With DFT-HSE06, we obtain for CdMgTe2 [Pmc21, no. 26] a computed band gap of 2.42 eV.